First-principles data

[GGA-PBE] Ta4VB5 (Cmcm, no. 63), non-spin-polarized: cell volume per atom = 10.9 Å³/atom
[GGA-PBEsol] KNaEuTaO5 (P4/nmm, no. 129): f-electron excitation energy to the unoccupied bands in the Hubbard-I approximation = 8.4 eV
[GGA-PBE] SrAg5 (P6/mmm): E_form = -0.20 eV/atom
[HSE06] MgHg4Te5 (I-4m2, no. 119): net magnetization = 0.00 μ_B/atom
[r²SCAN] Ba2PBr (R-3m, no. 166): calculated smallest direct gap = 1.51 eV
[HSE06 with spin-orbit coupling] defect chalcopyrite HgAl2Te4: HSE06 single-axis weight of the spin polarisation at the bottom of the conduction band = 50 %, overall uniaxial spin fraction at the conduction band minimum in HSE06 = 50 %, valence-band-edge valley splitting calculated with HSE06 = 0.000 meV, E_g^dir − E_g (HSE06+SOC) = 0.05 eV
[PBEsol+DMFT at 600 K] Ti3PO2 (P-3m1): magnetic-ion PDOS normalized to the total DOS at the poorer DMFT gap edge (0 when the gap is absent or determined by a wide band) = 0.0 %
[r2SCAN+rVV10] Cu2(CO3)Br2 (P2/c, no. 13): net magnetization = 0.00 μ_B/atom
[r²SCAN] RbFe2O4 (I-4): highest magnetic moment on any atom = 3.47 μ_B, J_s = 0.10 T, ferromagnetic stabilization energy relative to the lowest competing magnetic order = -316 meV per magnetic atom
[r2SCAN+U] CoFe3Mo4O16 (Cm) (remark: the magnetic order is undecided): net magnetization = 0.00 μ_B/atom
[r2SCAN+rVV10] BaCu2ZrSe4 (C2/m, no. 12): net magnetization = 0.00 μ_B/atom
[r²SCAN] TiAl3-type Pd3In (I4/mmm): shear elastic modulus = 48 GPa, Young modulus = 131 GPa